Calculated properties

Formula & System & Functional & Remark & O 1s binding energy shift without final-state effects, relative to the O average in the defect-free film [eV] & Initial-state oxygen 1s core-electron binding energy minus that of the same atom without the defect [eV] \\
\hline
a-InGaZnO$_4$ (cooling rate 270 K/ps) & O atom (bonded to 2 Ga and 2 Zn; 3.56 Å from the defect) at interstitial H (charge +1; as a hydroxyl; nearest metals Ga at 2.4 Å, Zn at 2.5 Å, Zn at 2.6 Å, In at 2.9 Å and Zn at 2.9 Å) & r2SCAN meta-GGA & not checked against measurements; a learned potential made the glass; includes a lasting rearrangement of the glass; without the cell's charged background, about 0.2 eV higher per unit of positive charge; with the core hole its sign may differ & 0.45 & 0.21 \\